Computed values

formula; case; method; remark; result
reaction AlH3(N(CH3)3)* → AlH3* + N(CH3)3* on Al-terminated γ-TiAl(110); -; RPBE//rev-vdW-DF2; -; "activation energy from the adsorbed reactant 0.82 eV; transition-state energy referenced to the vapour-phase reactant -0.22 eV"
decomposition step of surface-bound cyclic CH2CH2CH2CH2CH2CH to cyclic CH2CH2CH2CH2CHCH plus adsorbed H on Cu(111); -; optB88-vdW//rev-vdW-DF2; the same calculation in rev-vdW-DF2 missed its lab check; activation energy from the adsorbed reactant 0.91 eV
SiCl4/PtSi(011), Si-terminated, axes b < a < c; -; rev-vdW-DF2; -; "ΔE_ZPE upon adsorption 0.02 eV; total net Bader charge summed over the adsorbate atoms -0.04 e; work function change upon adsorption at one adsorbate per 1.58 nm² -0.09 eV; largest harmonic frequency of the adsorbed species 592 1/cm"
Si-N bond-breaking step for H-rich SiN_x:H or polysilazane (cluster model SiH(NH2)2-NHSiH3) reacting with the HF/H3O⁺ pair in water; 3 further explicit waters, etchant at 1 mol/L, its parts already together, associative path; ωB97M-V/SMD//B3LYP-D4; "this method missed its lab check; probably overstates the barrier, as another protonated group would leave first; ωB97M-V's Si-N barriers are far below those from measured etch rates"; "gas-phase electronic contribution to the activation free energy at 25 °C 17.3 kJ mol⁻¹; implicit-solvent correction to the activation free energy at 25 °C 9.5 kJ mol⁻¹; zero-point energy contribution to the Gibbs free energy of activation at 25 °C -5.3 kJ mol⁻¹; thermal enthalpy contribution to ΔG‡ at 25 °C -5.9 kJ mol⁻¹; contribution of the entropy of activation to ΔG‡ at 25 °C (−TΔS‡) 10.5 kJ mol⁻¹"
gas-phase dissociation CuCl(thf)⁺ → CuCl⁺ + THF; thf: tetrahydrofuran; ωB97M-V//ωB97X-D3(BJ); "not checked against measurements; the double hybrid and the other functionals disagree"; energy change on dissociation at 0 K 2.97 eV
amorphous indium gallium zinc oxide with an atomic ratio of In:Ga:Zn = 2:1:2; "Zn atom (bonded to 5 O; 3.92 Å from the defect) at an O vacancy holding two H (charge +2; as one H on metal and a hydroxyl; the missing O was bonded to 2 In and 2 Zn; nearest metals In at 2.2 Å, In at 2.6 Å, Zn at 2.7 Å, Zn at 3.0 Å and In at 3.8 Å)"; HSE06 on r2SCAN geometries; "such values missed their lab check; a learned potential made the glass; the structure isn't a minimum in HSE06"; electric quadrupole interaction constant C_Q(⁶⁷Zn) 25.0 MHz
dissociation step *Ru(CO)3 → *Ru(CO)2 + *CO on the (10-11) facet of Ru; -; rev-vdW-DF2; "the barrier may be too low, as DFT didn't follow the whole path; an earlier saddle may be higher"; "Ru-C separation at the saddle point for the dissociating bond 2.80 angstrom; absolute value of the transition-state imaginary frequency, frozen slab 74 1/cm; net Bader charge of the adsorbate at the transition state -0.88 e; zero-point vibrational energy correction to the forward reaction barrier 0.00 eV"
rutile TiO2 with 1 Si for Ti in 8 formula units; (101) film clamped to the lattice of IrO2, space group P-1, the ideal rutile cell's axes; DFT (LDA); not checked against measurements; "lattice constant a 4.573 angstrom; b 4.440 angstrom; unit-cell dimension c 2.897 angstrom; V/f.u. 29.41 Å³; maximum lattice angle deviation from 90° 0.5 deg"
silicon (100)-(2×1) with a single chlorine on each dimer atom; "etch step (*Si)2GeCl2 + HCl(g) → (*Si)GeCl3 + *SiH (HCl breaking the Ge-Si back bond; once the site has reacted with 1 Cl2; Ge in place of the reacting Si atom), 1.18 nm² cell"; transition-state theory on RPBE//r2SCAN+rVV10; "r2SCAN+rVV10 missed its lab check on barriers; a lower path may exist; includes the strain of a crowded layer"; "log10 of the reaction rate per free site (s⁻¹) from the gas at 1 Torr and 25 °C -31.2; log10 of the reaction rate per free site (s⁻¹) from the gas at 1 Torr and 250 °C -16.7; log10 of the reaction rate per free site (s⁻¹) from the gas at 1 Torr and 600 °C -8.9; log10 k (k in s⁻¹) at 25 °C, starting from the adsorbed state -24.2"
otherwise H-covered 4H-SiC(000-1); "reaction BH2* → BH* + H* (decomposition of an adsorbed fragment; the group's H moves to a surface C atom that is two bonds from its site) at two neighbouring top atoms (C-BH2 and bare C), 0.98 nm² cell"; ωB97M-V//r2SCAN+rVV10 with a CCSD(T) cluster correction; r2SCAN+rVV10 missed its lab check on barriers; "energy barrier 1.26 eV; reverse barrier 1.33 eV"
amorphous indium gallium zinc oxide with an atomic ratio of In:Ga:Zn = 1:3:6; Zn atom (bonded to 4 O at 1.91 to 2.03 Å), defect-free, quenched sample 1; DFT-r2SCAN; "such values missed their lab check; a learned potential made the glass"; "electric quadrupole interaction constant C_Q(⁶⁷Zn) 18.1 MHz; electric field gradient asymmetry parameter 0.65"
gaseous SbEt3; name: triethylantimony; ωB97M-V//ωB97X-D3(BJ); -; E(cation, optimized) − E(cation, neutral geometry) -0.48 eV
tetragonal Hf0.5Zr0.5O2:La,Ta (P42/nmc, 12.5% La and 12.5% Ta relative to all cations); stress-free, one quasi-random Hf12Zr12La4Ta4O64 cell; HSE06 on r2SCAN+rVV10 geometries; "the same calculation in r2SCAN+rVV10 missed its lab check; the polar phase is strongly distorted; the tetragonal cell is distorted, and is tetragonal only on average"; ΔE relative to the polar Pca2_1 phase -20.5 meV per formula unit
interstitial Re in amorphous W2N; relaxed from the largest voids, mean over sites; RPBE on r2SCAN geometries; "not checked against measurements; a learned potential made the glass; the glass settled further at some sites"; formation energy with μ_Re = E(bulk Re) 1.00 eV
rutile TiO2 with 1 Si for Ti in 8 formula units; (101) film clamped to the lattice of RuO2, space group P-1, the ideal rutile cell's axes; DFT (LDA); the same calculation in PBEsol on the r2SCAN+rVV10 structure missed its lab check; "a-axis high-frequency permittivity ε∞ 6.92; ε^∞_bb 6.75; high-frequency relative permittivity parallel to the c axis 8.09"
dissociation step *CCCC → *CCC + *C on the (110) facet of Mo; -; r2SCAN+rVV10//rev-vdW-DF2; the same calculation in rev-vdW-DF2 missed its lab check; activation energy from the adsorbed reactant 1.48 eV